AlBN2 (P3m1, #156), -1.5% biaxial strain in the (0001) plane by DFT (PBEsol) -> ε(0) 9.8
GeSi2N4 (R3m, #160) by DFT (PBEsol) -> ε(0) 13.3
orthorhombic barium metatitanate, +1% biaxial strain in the (100) plane by DFT (PBEsol) -> ε(0) 96.9; vs experiment: unstrained BaTiO3 (orthorhombic, Amm2): static permittivity 800 (213 to 268 K, approximate, below 1e8 Hz)
Mg2ZnCl6 (C2/m, #12) by PBE+D3(BJ) -> ε(0) 6.7
rhombohedral potassium metaniobate (R3m, #160) by DFT (PBEsol) -> ε(0) 46.1; vs experiment: KNbO3 (Amm2): static permittivity 700 (293 K, approximate value)
A-lanthanum sesquioxide by DFT (PBEsol) -> ε(0) 26.2; vs experiment: static permittivity 30 (approximate)
α-gallium mononitride, +1.5% uniaxial strain along [11-20] by DFT (PBEsol) -> ε(0) 10.6; vs experiment: unstrained GaN (wurtzite, P63mc): static permittivity 9
Sr2GaTaO6 (strontium gallium tantalate) (I4/m, #87), +1% biaxial strain in the (001) plane, other dimensions held by DFT (PBE) -> ε(0) 36.7; vs experiment: unstrained Sr2GaTaO6 (complex perovskite): static permittivity 27 (at microwave frequency)
MgBe2P2 (P-3m1, #164) by DFT (PBE) -> ε(0) 17.6
SrPbZr2O6 (Pmm2, #25) by DFT (LDA) -> ε(0) 60.3
YSc2InN4 (P2/m), +1% uniaxial strain along [001], other dimensions held by DFT (PBE) (remark: doubtful) -> ε(0) 61.7
tetragonal zircon bismuth vanadium tetraoxide (I41/amd, #141), +2.4% uniaxial strain along [110] by DFT (PBE) (remark: doubtful) -> ε(0) 53.3; vs experiment: unstrained BiVO4 (monoclinic scheelite): static permittivity 68 (ceramic, at microwave frequency)
ordered Mg0.5Zn0.5O (P3m1, #156), +3% uniaxial strain along [11-20], other dimensions held by DFT (PBEsol) -> ε(0) 8.1
w-boron nitride, +3% uniaxial strain along [0001], other dimensions held by PBE+D3(BJ) -> ε(0) 7.1; vs experiment: unstrained BN (phase not stated): static permittivity 4.1 (ceramic, at 1 MHz)
TiSiC2 (P3m1, #156) by DFT (PBE) -> ε(0) 19.5
Be4SeS3 (P-43m) by DFT (PBEsol) -> ε(0) 7.4
ordered BaZr0.5Ti0.5O3 (P4mm, #99), -1.5% biaxial strain in the (001) plane by DFT (PBEsol) -> ε(0) 40.3
B3Sb2As (Imm2, #44) by DFT (PBEsol) (remark: doubtful) -> ε(0) 11.5
ThHf2O6 (P-31m, #162) by DFT (r2SCAN) -> ε(0) 22.6
SnWO5 (Pmc21), -2% uniaxial strain along [001] by DFT (r2SCAN) -> ε(0) 8.3
Cu2InAlO4 (P-3m1) by DFT (PBEsol) (remark: doubtful) -> ε(0) 9.6
Mg2ZnO3 (I4/mmm, #139), +1.6% biaxial strain in the (001) plane by DFT (PBEsol) -> ε(0) 15.8
Ca2H3NO6 (P-62m, #189) by DFT (PBEsol) -> ε(0) 10.7
HfSnO4 (P21/m) by DFT (PBE) -> ε(0) 19.6
double perovskite Ba2ScNbO6 (Fm-3m, #225) by DFT (PBEsol) -> ε(0) 51.4; vs experiment: Ba2ScNbO6 (phase not stated): static permittivity 35.7 (ceramic, microwave)
cubic barium dichloride (Fm-3m, #225), +1.5% uniaxial strain along [001] by DFT (LDA) -> ε(0) 7.0; vs experiment: unstrained BaCl2 (Pnma): static permittivity 11.4 (293 K, anhydrous, at 60 MHz)
α-Al2O3 (R-3c), at 5 GPa by DFT (PBEsol) -> ε(0) 9.7; vs experiment: Al2O3 (corundum, R-3c) at ambient pressure: static permittivity 9.8 (possibly at 500 C)
matlockite-type SrFBr (P4/nmm) by DFT (PBE) -> ε(0) 10.0
YGaAl2N4 (Pm, #6), on the lattice of InGaAl2N4 by DFT (r2SCAN) -> ε(0) 9.9
Cs2LiGaH4F2 (C2/m), -2% uniaxial strain along [001] by DFT (PBEsol) -> ε(0) 8.8
SnSi2O6 (C2) by DFT (PBE) -> ε(0) 5.7
ordered Mg0.5Zn0.5Se (P-4m2, #115) by DFT (PBEsol) -> ε(0) 8.7